First-principles data

| Formula | Case | Functional | Remark | Average formation energy per adsorbate at a coverage of 15.4 nm⁻², relative to gas-phase PH3 and H2 [eV] | Average formation energy per adsorbate at a coverage of 17.6 nm⁻², relative to gas-phase PH3 and H2 [eV] |
|---|---|---|---|---|---|
| an adlayer of atomic P on Al/Co-terminated CoAl(110) | 0.91 nm² cell | RPBE//rev-vdW-DF2 | not checked against measurements | -0.49 | -0.40 |